First-principles data

## austenitic Ni<sub>2</sub>MnGa, (111)-plane biaxial strain: +3%
PBEsol results
net moment: 1.02 μB/atom
observed: unstrained Ni2MnGa (L21, Fm-3m): saturation moment per atom = 1.04 μB (spontaneous magnetisation at 4.2 or 5 K)